DFT results

| crystal | symmetry | case | functional | remark | result | lab value |
|---|---|---|---|---|---|---|
| CdHgSSe | R3m | - | mBEEF | doubtful: the gap is so narrow that the bands may be inverted | electron effective mass m* 0.04 m0 | - |
| zinc-blende BeS | F-43m | - | RPA@r²SCAN | - | E$_f$ -1.40 eV/atom | formation enthalpy = -56.1 kcal/mol (sphalerite, powder) |
| Ti$_3$W$_3$Al$_2$C$_4$ (titanium tungsten aluminum carbide) | P-3m1 | - | GGA-PBEsol | - | E$_f$ -0.41 eV/atom | - |
| In$_5$AlNP$_5$ | Cm | - | GGA-PBEsol | - | mean atomic volume 22.7 Å^3/atom | - |
| SnC (tin carbide) | P4$_2$/mnm | - | r2SCAN meta-GGA | - | lattice parameter a 6.148 Å; lattice parameter c 3.566 Å; crystal density 6.442 g/cm^3; average nearest-neighbor distance 2.158 Å; min. C–1NN distance 2.158 Å; longest C–neighbour distance in the first coordination sphere 2.215 Å | - |
| SrScZn$_2$Ga$_2$ intermetallic | P-3m1 | on the lattice of SrYZn2Ga2 | r2SCAN meta-GGA | - | average nearest-neighbor distance 2.792 Å; average of the 12 shortest interatomic distances from the Sc site 2.961 Å | - |
| Ni$_7$Au intermetallic | Fm-3m | - | GGA-PBEsol | - | elastic stiffness constant C$_{44}$ 128.0 GPa; maximum atom-resolved spin moment 0.688 μ_B; ν$_H$ 0.315; v$_L$ (polycrystal) 5.539 km s⁻¹; speed of sound (shear waves, polycrystal) 2.876 km s⁻¹; θ$_D$^el 427.3 K | - |
| Ti3Co2In3 | P-62m | - | DFT-LDA | - | theoretical band-gap energy 0.00 eV | - |